Simulation summary

* α-cristobalite SiO2(101) surface with 4.9 single silanol groups per nm², band of the antisymmetric Ga-C stretch of CH3 bonded to Ga (one mode per cell) at the reacting site after the step O-SiMe3* + GaMe3 → O-GaMe2* + SiMe4 (earlier: SiMe3(NMe2) binds at O-H and loses NMe2 as HNMe2), 1.6 nm² cell: r2SCAN+rVV10 (remark: the product may have lower forms) mean length of the stretching bonds 1.947 Å, Cartesian force constant between the bond's two atoms (along the bond) 12.8 eV/Å²
* monoclinic HfO2 (space group P21/c), C on O's site next to In on Hf's site, charge 0, spin 1/2, on the O site with 3 Hf at a mean 2.08 Å, about C1 symmetry, nucleus: O with 1 C at 1.45 Å and 2 Hf at 2.13 to 2.15 Å, 1.45 Å from the atom with the most spin: r2SCAN on HSE06 geometries quadrupole coupling eQVzz/h of ¹⁷O -8.07 MHz, net spin on the atom (in its Voronoi cell) 0.070 electrons